Simulation summary

Compound	Case	Theory	Remark	Result
bare Ru(0001)	Cl atom (bonded to Si, and to Ru of the surface) of intact adsorbed SiMe3Cl, coverage 0.99 per nm²	PBEsol ΔSCF on r²SCAN+rVV10 geometries	its lab check passed, but had no case like this; at best metastable, as a reacted form is lower	Cl 2p3/2 XPS peak position on a Fermi-referenced binding-energy scale calibrated with one measured line 199.65 eV
TiBr₄* ⟶ TiBr₃* + Br* at the Al-terminated (110) facet of γ-phase TiAl	-	r²SCAN+rVV10//rev-vdW-DF2	the same calculation in rev-vdW-DF2 missed its lab check; the slab's lower magnetic state isn't used	activation energy (Ea) relative to the adsorbed reactant state 0.44 eV; transition-state level on the energy profile, with the gas-phase reactant as zero -2.12 eV